{"formula": "non-crystalline HfO2 with 6.7 surface OH groups per square nanometer", "case": "reaction O-H* + HfCp(NMe2)3 → O-Hf(C5H5)(NMe2)2* + HNMe2 (HfCp(NMe2)3 = (cyclopentadienyl)tris(dimethylamido)hafnium) at a full inhibitor layer of CF3COOH (bound by CF3COOH + OH* → C2O2F3* + H2O; 4.2 per nm²), in-plane cell area 1.19 nm²", "xc": "optB88-vdW//r2SCAN+rVV10", "remark": "not checked against measurements; a surface atom is drawn up, over an unknown barrier; one patch of a glass that a learned potential made", "ΔE_rxn (separated reactants → adsorbed products) [eV]": -0.72, "reaction energy from the separated reactants to the separated products [eV]": -0.15}
{"formula": "reaction Ru(acac)2* → Ru(acac)* + acac* on Al-terminated RuAl(100)", "case": "acac: acetylacetonate", "xc": "RPBE//rev-vdW-DF2", "remark": "this method puts whole depositions too far uphill", "ΔE_rxn (species adsorbed separately) [eV]": 0.11}
{"formula": "*Al(CH3)ClI → *AlClI + *CH3 on the Al-terminated (110) facet of Al3Ta", "xc": "rev-vdW-DF2", "remark": "this method puts whole depositions too far uphill", "ΔE_rxn (species adsorbed separately) [eV]": 0.57}
{"formula": "amorphous WO3 with 4.1 OH per nm² (a model of tungsten's native oxide)", "case": "reaction Ru(cymene)(chd) → C16H21Ru* + H* (by C-H scission; Ru(cymene)(chd) = (1,3-cyclohexadiene)(p-cymene)ruthenium), 1.46 nm² cell", "xc": "HSE06-D3(BJ)//r2SCAN+rVV10", "remark": "not checked against measurements; its electronic state is in doubt; one patch of a glass that a learned potential made", "ΔE_rxn (separated reactants → adsorbed products) [eV]": -0.18}
{"formula": "iodine loss from adsorbed SiH2I (SiH2I* → SiH2* + I*) on the Ni/Si-terminated NiSi(010) slab with bulk axes b < a < c", "xc": "rev-vdW-DF2", "remark": "not checked against measurements", "ΔE_rxn (species adsorbed separately) [eV]": -0.87}
{"formula": "Ru (0001), bare", "case": "reaction RuCp2 → C10H9Ru* + H* (by C-H scission; RuCp2 = bis(cyclopentadienyl)ruthenium) at a full inhibitor layer of trimethoxy(propyl)silane (bound by Si(nPr)(OMe)3 → SiC6H15O3* + ½ H2; 1.9 per nm²), less one molecule per cell,, in-plane cell area 1.57 nm²", "xc": "rev-vdW-DF2//r2SCAN+rVV10", "remark": "not checked against measurements", "ΔE_rxn (separated reactants → adsorbed products) [eV]": -1.67}
{"formula": "reaction Al(EtCp)Cl* → AlCl* + (EtCp)* on Al/Ir-terminated IrAl(110)", "xc": "r2SCAN+rVV10//rev-vdW-DF2", "remark": "this method puts whole depositions too far uphill", "ΔE_rxn (species adsorbed separately) [eV]": 0.22}
{"formula": "the reaction Ta(CH3O)(NH3)* → Ta(CH3OH)(NH2)* on N-terminated ε-TaN(10-11)", "xc": "RPBE//rev-vdW-DF2", "remark": "this method puts whole depositions too far uphill", "ΔE_rxn (species adsorbed separately) [eV]": 0.75}
{"formula": "clean Si(001) 2×1", "case": "reaction H2O(g) → OH* + H* (dissociative adsorption; OH goes to the Si atom and H to the Ge atom) at neighbouring atoms of two dimers in one row (bare Si and bare Ge), in-plane supercell area 2.36 nm²", "xc": "r2SCAN+rVV10", "remark": "not checked against measurements; the path was followed in a higher electronic state", "ΔE_rxn from the separated reactants to the product [eV]": -2.17}
{"formula": "the reaction MoO2(acac)2* → MoO2(acac)* + acac* on Mo(321)", "case": "acac: acetylacetonate", "xc": "RPBE//rev-vdW-DF2", "remark": "this method puts whole depositions too far uphill", "ΔE_rxn (species adsorbed separately) [eV]": -1.75}
{"formula": "non-crystalline TiO2 with 4.1 surface OH groups per square nanometer", "case": "reaction O-H* + MoO2(acac)2 → O-MoO2(acac)* + Hacac (MoO2(acac)2 = bis(acetylacetonato)dioxomolybdenum), in-plane cell area 1.46 nm²", "xc": "optB88-vdW//r2SCAN+rVV10", "remark": "not checked against measurements; one patch of a glass that a learned potential made", "ΔE_rxn (separated reactants → adsorbed products) [eV]": -1.81, "reaction energy from the separated reactants to the separated products [eV]": -0.77, "annealed-surface reaction energy, separated reactants to separated products [eV]": -1.33, "energy of desorption of the volatile product [eV]": 1.04}
{"formula": "(0001) surface of rhenium carrying 5.7 Cl per nm² on the terrace", "case": "etch step *ReCl3 + *Cl → ReCl4(g) (the Re is an adatom, and takes Cl from the terrace), 1.05 nm² slab cell", "xc": "RPBE//r2SCAN+rVV10", "remark": "not checked against measurements; the open-shell product is less sure", "ΔE to the separated products [eV]": 2.06, "E_des(product) [eV]": 2.04, "desorption energy of the gas-phase product from its most stable adsorbed configuration found [eV]": 2.28}
{"formula": "*HCN → *CN + *H on theta-CuAl2(001) (Al-terminated)", "xc": "RPBE//rev-vdW-DF2", "remark": "not checked against measurements; the surface itself rearranges", "ΔE_rxn (species adsorbed separately) [eV]": 0.41}
{"formula": "Cu (111), bare", "case": "reaction Hf(MeCp)2Me(OMe) → Hf(MeCp)2(OMe)* + Me* (Hf(MeCp)2Me(OMe) = methoxo(methyl)bis(methylcyclopentadienyl)hafnium) at a full inhibitor layer of acetylacetone (enol) (bound by Hacac → C5H7O2* + ½ H2; 2.7 per nm²), less one molecule per cell,, in-plane cell area 1.48 nm²", "xc": "r2SCAN+rVV10", "remark": "not checked against measurements; the inhibitors move aside, over an unknown barrier", "ΔE_rxn (separated reactants → adsorbed products) [eV]": -0.58}
{"formula": "non-crystalline SiO2 with 4.1 surface OH groups per square nanometer", "case": "reaction O-H* + SiMe3(NHSiMe3) → O-SiMe3* + SiMe3(NH2) (SiMe3(NHSiMe3) = hexamethyldisilazane), in-plane cell area 1.45 nm²", "xc": "HSE06-D3(BJ)//r2SCAN+rVV10", "remark": "not checked against measurements; one patch of a glass that a learned potential made; the reference surface relaxed to a lower form; the slab has a lower form", "ΔE_rxn (separated reactants → adsorbed products) [eV]": -1.52, "reaction energy from the separated reactants to the separated products [eV]": -0.78, "energy of desorption of the volatile product [eV]": 0.74}
{"formula": "amorphous MoO3, OH coverage 4.1 nm⁻² (native MoOx model)", "case": "reaction O-H* + MoO2Cl2 → O-MoO2Cl* + HCl at a full inhibitor layer of aniline (bound by aniline + OH* → C6H6N* + H2O; 2.7 per nm²), in-plane cell area 1.46 nm²", "xc": "optB88-vdW//r2SCAN+rVV10", "remark": "not checked against measurements; one patch of a glass that a learned potential made", "ΔE_rxn (separated reactants → adsorbed products) [eV]": -0.69, "reaction energy from the separated reactants to the separated products [eV]": -0.19}